Calculated properties

With rev-vdW-DF2, we obtain for Ti6In2N (P4/mmm, tetragonal) (remark: doubtful: it includes the strain energy of another functional's geometry) a formation energy of -0.59 eV/atom.